Computed values

Q: What does PBEsol ΔSCF on r2SCAN+rVV10 geometries give for a surface Ir atom (bonded to 9 Ir, and to Cl of the adsorbate; 1.2 Å below the adsorbate-free surface's top heavy atom) beside intact adsorbed Cl2 on Ir(111), with a quarter layer of O in fcc hollows (2×2) (coverage 0.98 per nm²) (remark: at best metastable, as a reacted form is lower)?
A: The Ir 4f7/2 binding energy (referenced to the Fermi level, calibrated to one measured line) is 60.56 eV and the E$_B$(Ir 4f7/2) − E$_B$(substrate Ir 4f7/2) is -0.25 eV.